Computed values

At the r²SCAN+rVV10 level, C₁₄H₁₈MgO₆ (P2₁/c, No. 14) shows a field gradient Vzz (Mg) of -1.34 ×10²¹ V/m², a field gradient's asymmetry (Mg) of 0.47, a quadrupole coupling size (Mg) of 6.44 MHz and a highest NQR line (Mg) of 1.86 MHz.
At the r2SCAN level, ordered K₁.₅Na₀.₅RuO₄ (C2/c, No. 15) shows a field gradient Vzz (Na) of -0.49 ×10²¹ V/m², a field gradient's asymmetry (Na) of 0.58, a quadrupole coupling size (Na) of 1.24 MHz, a highest NQR line (Na) of 0.655 MHz, a field gradient Vzz (Ru) of 2.26 ×10²¹ V/m² and a field gradient's asymmetry (Ru) of 0.86.
According to r2SCAN, YScZn3 (C2/m) has a field gradient Vzz (Y) of -2.94 ×10²¹ V/m², a field gradient's asymmetry (Y) of 0.46, a field gradient Vzz (Sc) of -0.89 ×10²¹ V/m², a field gradient's asymmetry (Sc) of 0.51, a quadrupole coupling size (Sc) of 4.72 MHz and a highest NQR line (Sc) of 0.985 MHz.
At the r2SCAN level, Tl₆RuO₆ (R3̄, No. 148) shows a field gradient Vzz (O) of 2.62 ×10²¹ V/m², a field gradient's asymmetry (O) of 0.79, a quadrupole coupling size (O) of 1.62 MHz and a highest NQR line (O) of 0.444 MHz.
According to r2SCAN, reedmergnerite (NaSi₃BO₈) has a field gradient Vzz (Na) of 1.18 ×10²¹ V/m², a field gradient's asymmetry (Na) of 0.63, a quadrupole coupling size (Na) of 2.96 MHz, a highest NQR line (Na) of 1.58 MHz, a field gradient Vzz (B) of -0.27 ×10²¹ V/m² and a field gradient's asymmetry (B) of 0.46.
According to r2SCAN, Sr₃In₂ (C2/c, No. 15) has a field gradient Vzz (In) of 6.27 ×10²¹ V/m², a field gradient's asymmetry (In) of 0.75, a quadrupole coupling size (In) of 117 MHz and a highest NQR line (In) of 18.6 MHz.
According to r²SCAN+rVV10, SrSn₃Se₄ (Cmmm, No. 65) has a field gradient Vzz (Sr) of -0.37 ×10²¹ V/m², a field gradient's asymmetry (Sr) of 0.37, a quadrupole coupling size (Sr) of 2.69 MHz and a highest NQR line (Sr) of 0.444 MHz.
According to r2SCAN, Dy₂Pd₂Pb (P4/mbm, No. 127) has a field gradient Vzz (Pd) of 11.3 ×10²¹ V/m², a field gradient's asymmetry (Pd) of 0.29, a quadrupole coupling size (Pd) of 181 MHz, a highest NQR line (Pd) of 53.4 MHz, a field gradient Vzz (Pb) of 21.0 ×10²¹ V/m² and a field gradient's asymmetry (Pb) of 0.00.
According to r2SCAN, Sr3Ni2As3 (Cmcm) has a field gradient Vzz (Ni) of 2.53 ×10²¹ V/m², a field gradient's asymmetry (Ni) of 0.45, a quadrupole coupling size (Ni) of 9.91 MHz and a highest NQR line (Ni) of 5.12 MHz.
At the r²SCAN+rVV10 level, Cs₂LiLaI₆ (P3̄m1, No. 164) shows a field gradient Vzz (Cs) of 1.43 ×10²¹ V/m², a field gradient's asymmetry (Cs) of 0.00, a quadrupole coupling size (Cs) of 0.119 MHz, a highest NQR line (Cs) of 0.025 MHz, a field gradient Vzz (Li) of 0.031 ×10²¹ V/m² and a field gradient's asymmetry (Li) of 0.00.
At the r2SCAN level, YCuGa₃ (I4mm, No. 107) shows a field gradient Vzz (Y) of 4.58 ×10²¹ V/m², a field gradient's asymmetry (Y) of 0.00, a field gradient Vzz (Cu) of -1.29 ×10²¹ V/m², a field gradient's asymmetry (Cu) of 0.00, a quadrupole coupling size (Cu) of 6.89 MHz and a highest NQR line (Cu) of 3.44 MHz.
According to r2SCAN, ordered LiMg₀.₅Hg₂Cd₀.₅ (R3̄m, No. 166) has a field gradient Vzz (Li) of 0.00 ×10²¹ V/m², a field gradient Vzz (Mg) of -0.30 ×10²¹ V/m², a field gradient's asymmetry (Mg) of 0.00, a quadrupole coupling size (Mg) of 1.44 MHz, a highest NQR line (Mg) of 0.433 MHz and a field gradient Vzz (Cd) of 1.41 ×10²¹ V/m².